1. In5P2AsSb2 (Imm2): HISS electron effective mass 0.05 m_e
2. monoclinic Ti3C2O (010) surface (C2/m), 9.1 Å thick film: r2SCAN work function 3.12 eV
3. monoclinic PtSbAs (P21/c): SevenNet-l3i5 (machine-learned potential) (remark: without LO-TO splitting) highest zone-center phonon 216 cm-1
4. tetragonal Au4K16TeCl11 (I4/mmm): HSE06 largest spin moment on one atom 0.692 μB
5. monoclinic ordered Ta0.875Nb0.125N (C2), P dopant on a N site (site 4 of 4), site fraction 1/24: HSE06 substitution energy 3.00 eV
6. trigonal Al3Cu2 (P-3m1), Nb dopant on an Al site (11-fold site), site fraction 1/18: PBEsol density of states within about 0.4 eV of the Fermi level 0.311 states/eV per atom
7. tetragonal Ni3PtCoFe3 (P4mm): r2SCAN density of states within about 0.4 eV of the Fermi level 0.745 states/eV per atom, spin polarisation near the Fermi level -57.37 %, largest spin moment on one atom 3.054 μB
8. rhombohedral Pd6Ba2SiAs (R-3m), neutral vacancy on the Pd sublattice, 30 atoms/cell: PBEsol mean outward shift of the defect site's first shell of neighbours 0.067 Å, largest shift of a host atom 0.281 Å